rev-vdW-DF2 predicts that a parallel bilayer of SnS₂ sliding from AbC AbC to AbC BcA stacking (sites lettered from the bottom, anions in capitals) (remark: not checked against measurements) has a peak interlayer shear stress out of AbC AbC stacking of 467 MPa.
rev-vdW-DF2 gives bilayer HfS₂ in antiparallel alignment as it slides from the AbC AcB to the AbC BaC configuration (at -4% biaxial strain, sites lettered from the bottom, anions in capitals) (remark: not checked against measurements) a maximum lateral force per unit area during interlayer sliding of 261 MPa.
r2SCAN+rVV10 predicts that a bilayer of GaSe-type Ga2SSe (S-Ga-Ga-Se from the bottom) on GaS sliding from AbbA BccB to AbbA CaaC stacking (sites lettered from the bottom, anions in capitals, strained to a common lattice) (remark: not checked against measurements; the shear stress is rough) has a peak interlayer shear stress (out of AbbA BccB stacking) of 303 MPa.
r2SCAN+rVV10 gives a bilayer of H-WSeTe (Se-W-Te from the bottom) on H-WSeTe (Te-W-Se from the bottom) sliding from AbA BaB to AbA CbC stacking (sites lettered from the bottom, anions in capitals) (remark: not checked against measurements) a maximum interlayer shear stress τ_max (from AbA BaB stacking) of 483 MPa.